Formula  Symmetry  Case  Theory  Remark  Result
monoclinic Ta2Nb7  C2/m, monoclinic  ε_biax = +2% in the (100) plane  PET-MAD-S 1.6 (machine-learned potential)  without LO-TO splitting  highest Γ-point phonon frequency 173 cm-1
rhombohedral MgIn2HfO6  R3, rhombohedral  -1.5% uniaxial deformation along [11-20]  PBEsol  -  computed direct gap E_g,dir 2.590 eV